DFT results

We ran rVV10 on trigonal WMoTeS3 (P3m1) and found that its energy of mixing from WMoTe4 and WMoS4 in the P-6m2 structure is 36.75 meV/atom.

When WMoTe2S2 (P3m1) is calculated with rVV10, the energy of mixing from WMoTe4 and WMoS4 in the P-6m2 structure is 54.72 meV/atom.